DFT results

Crystal & Space group & Case & Functional & Remark & Result \\
\hline
TaNbN2 & Imm2, no. 44 & - & DFT-PBEsol & doubtful & density of states within about 0.2 eV of the Fermi level 0.071 states/eV per atom \\
cementite-type Pd3P & - & (010) surface, 7.4 Å thin film & DFT-r2SCAN & - & density of states within about 0.2 eV of the Fermi level 0.364 states/eV per atom \\
CoPtGeSi & P21, no. 4 & (100) surface, 9.6 Å thin film & MS2 & - & density of states within about 0.2 eV of the Fermi level 0.533 states/eV per atom \\
Fe & Fm-3m, no. 225 & (111) surface, 9.8 Å thin film & DFT-PBE & doubtful & density of states within about 0.2 eV of the Fermi level 1.790 states/eV per atom \\
ZrTe2 & P-3m1, no. 164 & 2D sheet, 1 monolayer & r2SCAN+D3(BJ)+SOC & - & density of states within about 0.2 eV of the Fermi level 0.298 states/eV per atom \\
W2Ga5 & P4/mbm, no. 127 & (100) surface, 13.6 Å thin film & DFT-PBE & - & density of states within about 0.2 eV of the Fermi level 0.529 states/eV per atom \\
Nb2W3Mo2 & C2/m & (100) surface, 9.9 Å film & DFT (LDA) & - & density of states within about 0.2 eV of the Fermi level 0.766 states/eV per atom \\
CaGeSi & R3m, no. 160 & (11-20) surface, 11.8 Å thin film & DFT-PBE & - & density of states within about 0.2 eV of the Fermi level 0.219 states/eV per atom \\
MnP-type CrP & Pnma & (100) surface, 7.9 Å film & DFT-PBE & doubtful & density of states within about 0.2 eV of the Fermi level 0.992 states/eV per atom \\
TiSi & Cmmm, no. 65 & (010) surface, 4.1 Å thin film & DFT-PBE & - & density of states within about 0.2 eV of the Fermi level 0.539 states/eV per atom \\
Co2Cu & I4/mmm, no. 139 & (100) surface, 5.1 Å thin film & PW91 & - & density of states within about 0.2 eV of the Fermi level 0.903 states/eV per atom; spin polarisation near the Fermi level -63.54 %; largest spin moment on one atom 1.828 μB \\
alpha-MoSi2 & I4/mmm & (001) surface, 7.8 Å film & DFT (LDA) & - & density of states within about 0.2 eV of the Fermi level 0.472 states/eV per atom \\
SrPd2Ge2 & I4/mmm, no. 139 & (100) surface, 8.7 Å thin film & DFT-r2SCAN & - & density of states within about 0.2 eV of the Fermi level 0.541 states/eV per atom \\
TiTaSi4 & F222 & (110) surface, 6.3 Å film & DFT-PBE & - & density of states within about 0.2 eV of the Fermi level 0.657 states/eV per atom \\
CsCl-type ScRu & - & (110) surface, 11.3 Å thin film & DFT-PBEsol & - & density of states within about 0.2 eV of the Fermi level 0.880 states/eV per atom \\
orthorhombic ZrRuP & - & (001) surface, 7.3 Å thin film & DFT-PBEsol & - & density of states within about 0.2 eV of the Fermi level 0.891 states/eV per atom \\
pyrite-type PdSe2 & - & (010) surface, 12.5 Å thin film & DFT-PBE & - & density of states within about 0.2 eV of the Fermi level 0.456 states/eV per atom \\
BaSi & Cmcm, no. 63 & (100) surface, 5.0 Å thin film & DFT-PBEsol & - & density of states within about 0.2 eV of the Fermi level 1.081 states/eV per atom \\
InGaP2 & R-3m & - & DFT-r2SCAN & - & density of states within about 0.2 eV of the Fermi level 0.508 states/eV per atom; mean Fermi velocity 6.894 10⁵ m/s \\
WMoN2 & P-3m1, no. 164 & (10-10) surface, 9.8 Å thin film & DFT-PBE & - & density of states within about 0.2 eV of the Fermi level 0.453 states/eV per atom \\
TaNbC2 & P-3m1, no. 164 & (10-10) surface, 13.5 Å thin film & DFT-PBE & doubtful & density of states within about 0.2 eV of the Fermi level 0.448 states/eV per atom \\
MoP2 & Cmc21, no. 36 & (010) surface, 16.7 Å thin film & DFT-PBE & - & density of states within about 0.2 eV of the Fermi level 0.229 states/eV per atom \\
Cu3Ti-type Cu3Sn & - & (100) surface, 8.5 Å thin film & DFT-r2SCAN & - & density of states within about 0.2 eV of the Fermi level 0.255 states/eV per atom \\
Hf4PtCd & - & thin (100)-oriented layer, ~12 Å thick ({001} of the parent tetragonal lattice), outermost Hf replaced by Zr & DFT-PBE & - & density of states within about 0.2 eV of the Fermi level 1.251 states/eV per atom \\
NbWCr2N2 & P4mm, no. 99 & (110) surface, 4.2 Å thin film & DFT-PBE & doubtful & density of states within about 0.2 eV of the Fermi level 0.858 states/eV per atom \\
fcc Pt & - & (001) surface, 9.9 Å thin film & r2SCAN+SOC & - & density of states within about 0.2 eV of the Fermi level 1.577 states/eV per atom \\
Al & Fm-3m & - & r2SCAN+D3(BJ) & - & density of states within about 0.2 eV of the Fermi level 0.343 states/eV per atom; mean Fermi velocity 15.39 10⁵ m/s \\
Mo2CoS4 & C2/m & (001) surface, 5.4 Å film & DFT-r2SCAN & - & density of states within about 0.2 eV of the Fermi level 0.895 states/eV per atom \\
half-Heusler MgCuSn & - & (110) surface, 4.4 Å thin film & DFT-PBE & doubtful & density of states within about 0.2 eV of the Fermi level 0.550 states/eV per atom \\
WGe2 & I4/mmm, no. 139 & (001) surface, 8.3 Å thin film & DFT-PBE & - & density of states within about 0.2 eV of the Fermi level 0.665 states/eV per atom \\
AgAl & R-3m, no. 166 & (10-11) surface, 7.7 Å thin film & PBE+D3 & doubtful & density of states within about 0.2 eV of the Fermi level 0.357 states/eV per atom \\
Ga2AsCl & Pmn21, no. 31 & (010) surface, 8.4 Å thin film & PBE+D4 & doubtful: the cell's symmetry or starting geometry may have kept it from a lower structure & density of states within about 0.2 eV of the Fermi level 0.145 states/eV per atom \\